DFT results

CaPd₅Ge₃ (space group Cmcm, #63) / r2SCAN / total magnetic moment per atom: 0.00 μ_B/atom
Ba₂PCl (space group R3̄m, #166) / HSEsol / total magnetic moment per atom: 0.00 μ_B/atom
LiSb (space group P2₁/c, #14) / PBE / ΔH_f: -0.39 eV per atom
LaEu₂Be₂Si₄ (space group Amm2, #38) / r2SCAN / volume: 20.2 Å³ per atom
Cs3AgPb4 (space group Pmmn) / r2SCAN / total magnetic moment per atom: 0.00 μ_B/atom
BaPbTi₂O₆ (space group P4mm, #99) / r2SCAN / total magnetic moment per atom: 0.00 μ_B/atom
argyrodite Na₆PS₅I / HSE06 / theoretical E_gap: 3.33 eV
CuHgSeI (space group P2/m) / HSE06+D3 / theoretical E_gap: 1.72 eV
Ba₂NiGe₃ (space group Fmmm, #69) / r2SCAN / ΔH_f: -0.58 eV per atom
K₃SbS₃ (potassium thioantimonite) (space group R3m, #160) / r2SCAN / volume: 30.8 Å³ per atom
AsN3S20Cl4 (space group P1) / r2SCAN / total magnetic moment per atom: 0.00 μ_B/atom
NaOH (sodium hydroxide) (space group Pnma, #62) / PBE / modulus of rigidity: 10 GPa / Young's modulus (Y): 25 GPa
LiPt₂ (space group Fd3̄m, #227) / r2SCAN / total magnetic moment per atom: 0.00 μ_B/atom
TlInO2 (space group P63/mmc) / r2SCAN / theoretical E_gap: 1.13 eV
YCu₃Ga₄O₁₂ (space group C2/m, #12) / r2SCAN / total magnetic moment per atom: 0.00 μ_B/atom
LiCo₂F₈ (space group P1̄, #2) / r²SCAN+U / volume: 11.6 Å³ per atom